DFT results

Task: estimate the hybrid DFT (HSE06) result for interstitial H in Hf$_{3}$GeO$_{8}$ [I$\bar{4}$2m, #121] (remark: further charges may be stable).
Answer: charge-state transition level (-/+) referenced to the VBM 4.30 eV and charge-state transition level (-/+) under the CBM 2.09 eV

Q: What does hybrid DFT (HSE06) give for the Hf–vacancy complex (Hf$_\text{La}$–v$_\text{La}$) in A-La$_{2}$O$_{3}$?
A: The metastable charge-state transition level (-/0) referenced to the VBM is 2.27 eV, the metastable charge-state transition level (-/0) under the CBM is 3.03 eV, the metastable charge-state transition level (2-/-) referenced to the VBM is 1.08 eV and the metastable charge-state transition level (2-/-) under the CBM is 4.23 eV.

Q: What does r2SCAN with HSE06 band edges give for B replacing Al in AlN (in the growth that favours it most)?
A: The defect formation energy at mid-gap is 2.06 eV.

Task: estimate the DFT (r2SCAN) result for a (1 0 1)-oriented surface of NaBC$_{4}$O$_{8}$ [Cmcm, #63] (top layer 2 O, then 2 O and 2 C, from the bulk band edges).
Answer: VBM depth below vacuum 8.1 eV

Task: estimate the hybrid DFT (HSE06) result for a (0 1 0)-oriented surface of V$_{2}$CaO$_{6}$ [C2/m, #12] (top layer V2CaO6, then V2CaO6, from the bulk band edges).
Answer: VBM depth below vacuum 8.4 eV

Q: What does hybrid DFT (HSE06) give for the Cu–Ga complex (Cu$_\text{Ga}$–Ga$_\text{As}$) in GaAs (remark: Cu_Ga–Ga_As can rearrange into a lower defect; another spin is within 0.1 eV)?
A: The magnetic moment (q = 0) is 0 Bohr magnetons.

Q: What does hybrid DFT (HSE06) give for F replacing O in ScY$_{3}$O$_{6}$ [R$\bar{3}$, #148] (site 18f at 0.03 0.21 0.4)?
A: The charge-state transition level (0/+) referenced to the VBM is 5.54 eV, the charge-state transition level (0/+) under the CBM is 0.65 eV, the charge-state transition level (-/0) referenced to the VBM is 5.75 eV and the charge-state transition level (-/0) under the CBM is 0.43 eV.

Task: estimate the r2SCAN with HSE06 band edges result for Ca vacancy in Ca2MgO3 [P-3m1] (in the growth that favours it most).
Answer: charge-state +2 formation energy (E$_{F}$ at the VB maximum) 3.05 eV, charge-state -1 formation energy (E$_{F}$ at the VB maximum) 4.00 eV and charge-state -2 formation energy (E$_{F}$ at the VB maximum) 5.55 eV

Q: What does r2SCAN with HSE06 band edges give for Si on As's site in SrAgAsO4 [Cmcm] (remark: further charges may be stable)?
A: The ZPL energy for electron capture by the 0 charge state is 1.95 eV, the relaxation energy for electron capture in charge state 0 is 1.00 eV, the average phonon energy ⟨ħω⟩ for electron trapping at a defect of charge 0 is 59 meV, the lower bound on the Huang–Rhys factor S for electron capture in charge state 0 is 16.9, the classical nonradiative multiphonon (NMP) barrier for electron capture in charge state 0 is 0.22 eV and the free-to-bound emission peak (radiative electron capture, initial q = 0) is 0.95 eV.

Q: What does DFT (r2SCAN) give for a dilute Mn solute in epsilon-Ag3Sn [Pmmn] (remark: it replaces Ag)?
A: The solution energy at the solubility limit is 0.19 eV, the volume change is -1.3 Å³ per solute atom and the impurity magnetic moment is 4.2 Bohr magnetons.

Q: What does r2SCAN with HSE06 band edges give for interstitial La in La$_{2}$BaO$_{4}$ [Fd$\bar{3}$m, #227] (remark: further charges may be stable)?
A: The charge-state transition level (2+/3+) referenced to the VBM is 4.04 eV and the charge-state transition level (2+/3+) under the CBM is 0.80 eV.

Q: What does r2SCAN+rVV10 give for the (101) surface of Hg2GeSiAs4 [I-4] (ending in As over Ge and, on the other side, ending in Hg over As)?
A: The average surface energy is 0.71 J/m^2 and the isotropic part of the mean tensile surface stress is 0.0 N/m.